C10H10N4O4S2 (P21/c) by r2SCAN+rVV10 → electron mass (along a) 0.94 m_e, electron mass (along b) 19 m_e
monoclinic Sr6AsN2Cl3 (C2/m) by r2SCAN+rVV10 → electron mass (at 17° from c) 0.55 m_e, electron mass (at 17° from the normal to the bc plane) 0.59 m_e, electron mass (along b) 0.66 m_e